{"formula": "bare Mo(110)", "case": "AlCl3 adsorbed on a full inhibitor layer of aniline (bound by aniline → C6H6N* + ½ H2; 2.6 per nm²), less one molecule per cell,, 1.54 nm² cell", "xc": "transition-state theory on optB88-vdW//r2SCAN+rVV10", "remark": "not checked against measurements; with estimated vibrations", "Arrhenius activation energy of molecular desorption (250 °C) [eV]": 2.97, "log10 of the rate constant of molecular desorption in s⁻¹ (150 °C)": -18.5, "log10 of the rate constant of molecular desorption in s⁻¹ (250 °C)": -11.7, "log10 of the rate constant of molecular desorption in s⁻¹ (350 °C)": -7.1}
{"formula": "amorphous SiO2 with 4.1 OH per nm²", "case": "reaction AlHMe2 → AlC2H6* + H* (AlHMe2 = hydridodimethylaluminium) at a full inhibitor layer of (dimethylamino)trimethylsilane (bound by SiMe3(NMe2) + H* → SiC3H9* + C2H7N; 2.8 per nm²), 1.45 nm² cell", "xc": "HSE06-D3(BJ)//r2SCAN+rVV10", "remark": "not checked against measurements; one patch of a glass that a learned potential made; the slab has a lower form", "transition-state energy (relative to the separated reactants) [eV]": -0.08, "activation barrier (from the adsorbed state) [eV]": 0.62, "shift of the transition-state energy by the inhibitor (inhibited less uninhibited surface, each at its best site) [eV]": 0.11, "reaction energy (from the separated reactants to the adsorbed products) [eV]": -2.17}
{"formula": "clean Ru(0001)", "case": "(2,4-dimethylpentadienyl)(ethylcyclopentadienyl)ruthenium adsorbed on a full inhibitor layer of ethanol (bound by EtOH → C2H5O* + ½ H2; 5.7 per nm²), less one molecule per cell,, surface cell area 1.57 nm²", "xc": "optB88-vdW//r2SCAN+rVV10", "remark": "not checked against measurements", "molecular adsorption energy (negative if bound) [eV]": -0.78}
{"formula": "clean W(110)", "case": "reaction MoOCl4 → MoOCl3* + Cl* at a full inhibitor layer of aniline (bound by aniline → C6H6N* + ½ H2; 2.7 per nm²), less one molecule per cell,, at a gas pressure of 10 Pa, in a 1.48 nm² simulation cell", "xc": "transition-state theory on rev-vdW-DF2//r2SCAN+rVV10", "remark": "not checked against measurements; from a constrained structure, not a true saddle; its electronic state is in doubt; with estimated vibrations", "Arrhenius activation energy of the reaction from the adsorbed state (400 °C) [eV]": 0.55, "log10 of the rate constant of the reaction from the adsorbed state in s⁻¹ (400 °C)": 9.1, "log10 of the forward rate per site in s⁻¹, ignoring the reverse reaction (400 °C)": 4.1}